An Al substitutional on Sn (6-fold site) in Pt₂AuSn₄ [R3̄m, rhombohedral] (substitution level 1/16) was studied in r2SCAN meta-GGA, where its lattice constant a equals 4.369 Å, its lattice constant c equals 27.65 Å, its mean distance from the doped site to its 6 nearest neighbours equals 2.778 Å and its change in volume per atom equals -1.290 %.
A neutral Ag interstitial in PdAuAg6 [P-6m2] (24-atom cell) was studied in HSE06 hybrid DFT, where its density of states within about 0.4 eV of the Fermi level equals 0.228 states/eV per atom.